{"formula": "In2AlAs3", "sg": "I-4m2", "case": "neutral As-on-Al antisite, 30-atom cell, from the pure elements", "xc": "revTPSS", "remark": "doubtful: it includes the strain energy of another functional's geometry", "E_form [eV]": 2.07}
{"formula": "Fe6PtNi", "sg": "P4/mmm", "case": "neutral Fe vacancy (next to 8 Fe), 32-atom cell, from the pure elements", "xc": "rev-vdW-DF2", "remark": "doubtful: it includes the strain energy of another functional's geometry", "E_form [eV]": 1.82}